## VNi2Ga intermetallic in I4/mmm, (100) slab, 5.9 Å film
DFT (LDA) results
near-Fermi-level density of states (DOS, window half-width ≈ 0.2 eV): 1.082 states/eV per atom

## scandium rhodium aluminum silicide (Sc3RhAl3Si2) in P-62m, (10-10) slab, 17.1 Å film
vdW-DF3-opt2 results
near-Fermi-level density of states (DOS, window half-width ≈ 0.2 eV): 0.388 states/eV per atom